DFT results

Within HSE12s, zinc-blende cadmium selenide (under biaxial strain of +2.4% in the (110) plane) is found to have a theoretical smallest direct gap of 1.398 eV and a hole mass (harmonic mean over directions) of 0.293 m_e. Experimentally, unstrained CdSe (P63mc) has a hole mass of 0.6 m_e (density-of-states). Experimentally, unstrained CdSe (zincblende, F-43m) has a band gap of 1.7 eV (300 K).
LaSF [P4/nmm] (+1% biaxial strain in the (001) plane) was studied in DFT (LDA), where its theoretical smallest direct gap equals 1.215 eV. In the lab, unstrained LaSF (tetragonal, PbFCl type, P4/nmm) shows an optical gap of 3.0 eV (diffuse reflectance).
Within DFT-HSE06, C₆H₈Cl₂N₂Ni [P2/c, No. 13] (under 4.5 GPa pressure) is found to have a theoretical smallest direct gap of 3.633 eV.
Within DFT-HSE06, Br₃CsLi₂ [P4̄m2, No. 115] is found to have a theoretical smallest direct gap of 5.771 eV, a shear modulus (Hill average) of 8.60 GPa, a Young's modulus (Hill average) of 22.16 GPa, an elastic constant C11 of 31.14 GPa, an elastic constant C12 of 7.80 GPa and an elastic constant C13 of 13.95 GPa.